[DFT (LDA)] Ni3AuIn2 (#187), neutral In vacancy (VIn) (9-fold site), 36-site supercell, all Δμ = 0 relative to the elemental phases (remark: doubtful: it includes the strain energy of another functional's geometry): E_form = 3.8 eV